First-principles data

Fe2Co5Ni (space group #139)
functional: r2SCAN+SOC
MAE per unit volume: -0.67 MJ/m³
magnetocrystalline anisotropy (MCA): -0.046 meV per magnetic atom
magnetic polarization J (spin only): 2.03 T

Y5Cu4Ag (space group #123)
functional: r²SCAN
imaginary part of the dielectric constant due to interband transitions at 0.5 eV: 50
imaginary part of the dielectric constant due to interband transitions at 0.75 eV: 50
imaginary part of the dielectric constant due to interband transitions at 1 eV: 31
imaginary part of the dielectric constant due to interband transitions at 1.25 eV: 13
imaginary part of the dielectric constant due to interband transitions at 1.5 eV: 7.3
imaginary part of the dielectric constant due to interband transitions at 2 eV: 5.6

Ba3GeO (space group #140)
functional: r2SCAN+SOC
valence-band spin-splitting energy: 0.00 meV
valence-band spin-splitting coefficient α: 0.00 eV Å
conduction-band spin splitting: 0.00 meV
spin-splitting coefficient αCB: 0.00 eV Å

Pb2SnCl6 (space group #136)
functional: r2SCAN+rVV10 shifted to the HSE06 gap
refractive index n (λ → ∞): 2.04
high-frequency dielectric constant: 4.17
n at 589 nm: 2.14
long-wavelength refractive-index anisotropy: 0.008
birefringence (λ = 589 nm): 0.012
Abbe number: 14